RPBE + harmonic transition-state theory on rescaled rev-vdW-DF2 geometries and vibrations gives N out-diffusion at the Ru(10-10) surface (10.1 at./nm² of adsorbed N (7 per simulation cell), weakest-bound atom migrating from the deeper (2.15–4.3 Å) to the shallower (≤ 2.15 Å) subsurface region, most stable site in each, others as surface spectators) (remark: not checked against measurements; the saddle leads to a state with another adatom moved) a log₁₀ rate constant (s⁻¹) at 200 °C of 2.8, a log₁₀ rate constant (s⁻¹) at 300 °C of 4.5 and a log₁₀ rate constant (s⁻¹) at 400 °C of 5.8.

transition-state theory on r2SCAN+rVV10 predicts that the reaction Nb-O + NH3 → Nb-NH2 + H-O of one molecule with one Nb-O bond in a-Nb2O5 (for one 1.86 Å Nb–O bond selected for low product energy, attacked Nb coordinated by 5 O, leaving O by 2 Nb, Nb–O–Nb angle 110°) (remark: not checked against measurements; a learned potential made the glass; other bonds change too; the search is unsure in glasses with a metal; the attacked bond doesn't fully break; no tunnelling or back reaction) has a decadic logarithm of the rate coefficient in s⁻¹ for a molecule in the site neighbouring the bond at 400 °C of 5.1 and a decadic logarithm of the rate coefficient in s⁻¹ for a molecule in the site neighbouring the bond at 900 °C of 8.3.